{"formula": "ClLaTe", "sg": "P4/nmm", "case": "uniaxial strain ∥ [110]: -2.4%", "xc": "r²SCAN", "calculated lowest direct band-gap energy E_dir [eV]": 0.930}